Calculated properties

rev-vdW-DF2 run on Cl_Se + Cl_Se (top–bottom nearest neighbors) in WSe2 (2H, free-standing monolayer) (remark: not checked against measurements) finished: formation energy of the neutral defect relative to gas-phase Cl2 and solid Se = 1.44 eV